| Compound | Case | Functional | Remark | Magnitude of the vacuum-level step across the film [eV] |
|---|---|---|---|---|
| 6-cation-layer rutile (P42/mnm) GeO$_{2}$(101) slab in vacuum | cell: 2×1, cell area: 46 Å², H$_{2}$O uptake: 6 per face per cell | LDA on r²SCAN+rVV10 geometries | not checked against measurements; some molecules are loosely bound and turn easily; sensitive to the arrangement of H | 0.00 |